DFT results

With r2SCAN + Kubo-Greenwood on PBEsol geometries, we obtain for randomly placed Zn atoms on Co sites in cobalt disilicide (CoSi2) in Fm-3m (mean over directions with stationary atoms, defect-to-lattice-site ratio 2.9:100, or 9% of the cobalt positions) (remark: the extrapolation to zero broadening is over 20% unsure) a ρ_0 of 7.8 μΩ·cm and a specific residual resistivity of the defects ρ_0/c of 2.7 μΩ cm per % of sites.
Calculations on the reaction OH* → H* + O* on Ir(211) precovered with 9.1 O per nm² (1.09 nm² cell) with harmonic transition-state theory on optB88-vdW//rev-vdW-DF2 (remark: the same calculation in rev-vdW-DF2 missed its lab check on clean surfaces' barriers; the layer rearranges into a lower form than its reference; the layer rearranges into a higher form than its reference, and a lower one may exist; the layer has a lower arrangement that the search missed; the search may have missed a lower arrangement of the layer) yield a log10 of the site-normalized backward rate constant in s⁻¹ at unit coverages, 300 °C of 8.3.